Calculated properties

Calculations on the reaction O-H* + MoO2Cl2 → O-MoO2Cl* + HCl at a full inhibitor layer of bis(dimethylamino)dimethylsilane (bound by SiMe2(NMe2)2 + H* → SiC4H12N* + C2H7N; 2.3 per nm²), less one molecule per cell, on hydroxylated m-ZrO2(-111) with 4.5 bridging OH/nm² (lateral cell area: 1.33 nm²) with rev-vdW-DF2//r2SCAN+rVV10 (remark: not checked against measurements; from a constrained structure, not a true saddle; the true top may be higher) yield an apparent activation energy relative to the separated reactants of -1.75 eV, a reaction barrier from the adsorbed state of 0.59 eV and an increase in TS energy caused by the inhibitor, relative to the uninhibited surface, each at its best site of -0.04 eV.
With PBE0-D3(BJ)//ωB97X-D3(BJ), we obtain for the reactant complex (RC) of the oxidative addition Ni(CO)3(g) + CH3OH(g) → NiH(CH3O)(CO)3(g) (spin-zero state) (remark: not checked against measurements) a H − H(separated reactants) at 298 K of -25.4 kJ/mol.
Calculations on aqueous [Co(C6H5O7)(OH)(H2O)2]²⁻ (octahedral, quartet, ligand bound by 1 alcohol OH and 2 carboxyl O, protonated at coordinated alcohol O; ligand, in any protonation state: citrate) with B3LYP-D4/C-PCM with 12 explicit outer waters yield a mean cobalt–carboxyl oxygen bond length of 2.122 Å, a mean bond length from Co to the ligand's alcohol OH of 2.170 Å, an average Co–OH bond length of 2.001 Å, a mean Co–O(aqua) distance of 2.188 Å, a number of H-bonds donated by the solute to the outer waters of 4 and a number of HOH···solute hydrogen bonds from the outer waters of 11.
Calculations on a Ga atom (bonded to 4 O; 3.65 Å from the defect) at an O vacancy (charge +2; the missing O was bonded to 1 In, 2 Ga and 1 Zn; nearest metals Ga at 2.4 Å, Zn at 2.5 Å, In at 2.5 Å, Ga at 2.8 Å and Ga at 3.6 Å) in amorphous In-Ga-Zn-O (In:Ga:Zn = 1:2:1) with r²SCAN (remark: such values missed their lab check; a learned potential made the glass) yield a ⁷¹Ga quadrupole coupling C_Q (eQV_zz/h) of 19.9 MHz and an EFG asymmetry parameter η of 0.49.
With scalar-relativistic MP2, we obtain for a pair of neutral Se and Rh atoms in vacuum (lowest state identified, atoms colliding head-on, vs. initial relative kinetic energy) (remark: not checked against measurements) a distance of closest approach at 1 eV of 1.689 Å, a distance of closest approach at 3 eV of 1.636 Å, a distance of closest approach at 30 eV of 1.339 Å, a distance of closest approach at 100 eV of 1.107 Å, a distance of closest approach at 300 eV of 0.882 Å and a distance of closest approach at 1000 eV of 0.636 Å.
With ωB97X-D3(BJ), we obtain for gaseous SnCl3Br (name: bromotrichlorotin) a ZPE of 0.127 eV, a lowest harmonic wavenumber ν̃_min of 86 cm-1 and a largest harmonic wavenumber of 419 cm-1.
Calculations on a free-standing 0.61 nm thick (111) film of CoSi2 (Fm-3m) (6 atomic layers, both faces Si-terminated and cut 0.77 Å above the next Co layer, with 8.2 F atoms/nm² adsorbed in an ordered layer on the top face, 300 K, current along [1-21]) with RPBE on rescaled r2SCAN geometries (remark: not checked against measurements) yield a Sharvin conductance per unit width with EF shifted by -0.2 eV of 5.67 G₀/nm, a Sharvin conductance per unit width with EF shifted by -0.1 eV of 4.92 G₀/nm, a Sharvin conductance per unit width with EF shifted by +0.1 eV of 4.65 G₀/nm and a Sharvin conductance per unit width with EF shifted by +0.2 eV of 4.84 G₀/nm.
With PBEsol on r2SCAN+rVV10 geometries, we obtain for rutile TiO2 with 1 Ti replaced by Zn and 2 O by F in a supercell of 8 formula units (most stable configuration found, fully relaxed, C2/m symmetry, ideal rutile axes, a ≤ b) (remark: not checked against measurements) a mean Born effective charge Z*aa of O of -2.77 e, an average Born effective charge of O along the b axis of -2.77 e, a mean oxygen Born dynamical charge along c of -3.47 e, a mean Born effective charge Z*aa of F of -1.76 e, an average Born effective charge of F along the b axis of -1.76 e and a mean fluorine Born dynamical charge along c of -1.68 e.
Calculations on 11 atomic planes of N-terminated cubic (rock-salt) TiN(111) sandwiched between two fcc Ir(111) electrodes (stack listed bottom to top, 16:13:16 surface unit cells, maximum strain 0.5%, twist between close-packed rows of successive crystals 14° then 14°, leads aligned) with LAK + Landauer transport (remark: the same calculation in r2SCAN missed its lab check on sharp joins of pure metals; an idealized interface; a lower structure may exist) yield a RA product of 2.84 fΩ m², a mean reflection coefficient for electrons of 84.0 % and a ballistic Landauer conductance per unit area of 0.2958 ×10¹⁵ S/m².
Calculations on the gas-phase reaction Ru(C2H5)Cp(CO) + Si(OH)(CH3)(OSiH3)2 → RuH(OSi(CH3)(OSiH3)2)(C2H5)Cp(CO) (second reactant: a molecular model of a silanol beside a methyl; surface modeled: a low-k organosilicate) with r2SCAN-D4//ωB97X-D3(BJ) (remark: not checked against measurements; a species has a lower, rearranged form) yield a reaction enthalpy ΔHr (298 K) of 2.7 kJ/mol.
Calculations on an O atom (bonded to 1 Ga and 2 Zn; 3.59 Å from the defect) at an O vacancy holding one H (charge -1; as H on metal; the missing O was bonded to 2 In and 1 Zn; nearest metals In at 2.0 Å, In at 2.1 Å, Zn at 2.7 Å, Zn at 3.5 Å and In at 3.6 Å) in low-density amorphous InGaZnO4 (5.53 g/cm³) with HSE06 on r2SCAN geometries (remark: such values missed their lab check; a learned potential made the glass; it may ionize in a larger cell; metals trap two of the electrons, and in HSE06 such forms are almost never as stable as charge +1) yield a ¹⁷O quadrupole coupling C_Q (eQV_zz/h) of 5.44 MHz.
With scalar-relativistic r2SCAN, we obtain for a pair of neutral Y and Ba atoms in vacuum (lowest electronic state identified) an excitation energy from the lowest to the next electron configuration found at 2.2 Å of 0.22 eV, an excitation energy from the lowest to the next electron configuration found at 2.4 Å of 0.11 eV, an excitation energy from the lowest to the next electron configuration found at 2.6 Å of 0.26 eV and an excitation energy from the lowest to the next electron configuration found at 2.8 Å of 0.34 eV.